We ran DFT (r2SCAN) on tetragonal Th1 Zn4 [I4/mmm] and found that its density of states at the Fermi level with spin-orbit coupling is 0.41 per eV per atom. We ran DFT (r2SCAN) on tetragonal Ga6 Ir1 La1 [P4/mmm] and found that its density of states at the Fermi level with spin-orbit coupling is 0.36 per eV per atom. When HfFe3Zn9 [C2/m] is calculated with DFT (r2SCAN), the density of states at the Fermi level with spin-orbit coupling is 0.39 per eV per atom and the E$_{coh}$ (SOC) is 2.58 eV/atom. We ran DFT (r2SCAN) on tetragonal Au1 Cu4 Ge3 La2 [P$\bar{4}$m2] and found that its density of states at the Fermi level with spin-orbit coupling is 0.39 per eV per atom. When orthorhombic Ir1 La2 Y1 [Pnma] is calculated with DFT (r2SCAN), the density of states at the Fermi level with spin-orbit coupling is 0.87 per eV per atom and the E$_{coh}$ (SOC) is 5.07 eV/atom. When tetragonal Au4 Sc3 Zn1 [P4/mmm] is calculated with DFT (r2SCAN), the density of states at the Fermi level with spin-orbit coupling is 0.47 per eV per atom. When TaV2Ru3 [P4/mmm] is calculated with DFT (r2SCAN), the density of states at the Fermi level with spin-orbit coupling is 0.75 per eV per atom and the E$_{coh}$ (SOC) is 6.18 eV/atom. We ran DFT (r2SCAN) on tetragonal Ac1 B12 Ce1 [P4/mmm] and found that its density of states at the Fermi level with spin-orbit coupling is 0.18 per eV per atom. We ran DFT (r2SCAN) on tetragonal Hf5 Nb1 Zn4 [P4/mmm] and found that its density of states at the Fermi level with spin-orbit coupling is 0.67 per eV per atom and its E$_{coh}$ (SOC) is 4.41 eV/atom. We ran DFT (r2SCAN) on Ba3Ag9Au2 [Immm] and found that its density of states at the Fermi level with spin-orbit coupling is 0.32 per eV per atom. We ran DFT (r2SCAN) on trigonal Hf2 P3 Y1 [P$\bar{3}$m1] and found that its density of states at the Fermi level with spin-orbit coupling is 0.30 per eV per atom and its E$_{coh}$ (SOC) is 5.93 eV/atom. When tetragonal In1 Np2 Rh2 [P4/mbm] is calculated with DFT (r2SCAN), the density of states at the Fermi level with spin-orbit coupling is 0.91 per eV per atom.